Simulation summary

| Compound | Symmetry | System | Functional | Ionisation energy [eV] | experiment |
|---|---|---|---|---|---|
| MgZn2P2 | - | (11-20) film, about 8 Å thick (on the ordered crystal's own axes), with Be for the outermost Zn | HISS+SOC | 5.58 | - |
| (110)-oriented tetragonal B4CO4 surface | I-4, #82 | thickness t = 16.1 Å | DFT-LDA | 7.20 | - |
| BaPdS2 | - | (110)-oriented film, t ≈ 11 Å, outermost Ba atoms replaced with Pb | DFT (r2SCAN) | 4.74 | - |
| Mg8SiSn3 | Pm-3m | (111) surface, 7.7 Å film | DFT (r2SCAN) | 3.55 | - |
| CoCl3 | - | sheet | N12-SX | 8.22 | - |
| monoclinic SnPtSe4 | C2/m, #12 | two-dimensional (2D) nanosheet, 2-layer-thick film | rev-vdW-DF2 | 5.55 | - |
| Hf3ZrS8 | - | Te substituting for S (next to 2 Hf and 1 Zr) in a sheet, 1 in 24 | DFT (PBEsol) | 6.11 | - |
| (010)-oriented baddeleyite-type TiO2 surface | - | thickness t = 9.7 Å | DFT (PBEsol) | 4.17 | TiO2 (phase not stated): ionisation energy = 7.3 eV |
| (001)-oriented NaCl surface | - | thickness t = 8.4 Å | PBEsol+D3(BJ) | 6.71 | NaCl (Fm-3m): ionisation energy = 9 eV |
| KNa2CrO4 | I-42m | (100) surface, 11.5 Å film | r²SCAN+rVV10 | 3.96 | - |
| (100)-oriented tetragonal MgHg2Zn2Se5 surface | I-4m2, #119 | thickness t = 6.2 Å | DFT (r2SCAN) | 5.62 | - |
| Cs2NaCrF6 | Fm-3m | (110) surface, 9.2 Å film | r²SCAN+rVV10 | 5.22 | - |
| (010)-oriented orthorhombic SnSeTe surface | Pnma, #62 | thickness t = 8.1 Å | HSEsol | 5.26 | - |
| CdHg2Zn2Te5 | C2 | (100) surface, 20.0 Å film | hybrid DFT (HSE06) | 5.84 | - |
| (100)-oriented tetragonal In4GaAsSb4 surface | I-4m2, #119 | thickness t = 6.7 Å | DFT (r2SCAN) | 4.75 | - |
| (11-20)-oriented rhombohedral CsAuF6 surface | R-3m, #166 | thickness t = 16.1 Å | DFT (r2SCAN) | 9.18 | - |